DFT results

BaSbH (P1, No. 1) (under biaxial strain of -3% in the (010) plane) was studied in DFT (PBEsol), where its a-axis lattice constant equals 5.203 Å, its cell length b equals 5.508 Å, its unit cell dimension c equals 6.344 Å, its volumetric mass density equals 5.391 g cm⁻³, its mean nearest-neighbour distance equals 2.121 Å and its shortest Sb–neighbor distance in the first coordination shell equals 2.730 Å. Ti₂GaN (P6₃/mmc, No. 194) (+1.6% strain applied along the [11̄00] axis) was studied in r2SCAN meta-GGA, where its a-axis lattice constant equals 3.031 Å, its unit cell dimension c equals 13.19 Å, its volumetric mass density equals 5.731 g cm⁻³, its mean nearest-neighbour distance equals 2.252 Å, its shortest Ti–neighbor distance in the first coordination shell equals 2.080 Å and its longest Ti–neighbour distance in the first coordination sphere equals 2.098 Å. In experiments on unstrained Ti2GaN (hexagonal, P63/mmc), a = 3.003 Å and the density is 5.73 g/cm³ (calculated from lattice parameters).